Computed values

AgGaS2 in R3m, No. 160
functional: r²SCAN+D3(BJ)
formation energy from the elements: -0.5 eV per atom
expt.: AgGaS2 (I-42d): formation enthalpy -302.8 kJ/mol, or -0.7846 eV/atom (298 K, EMF)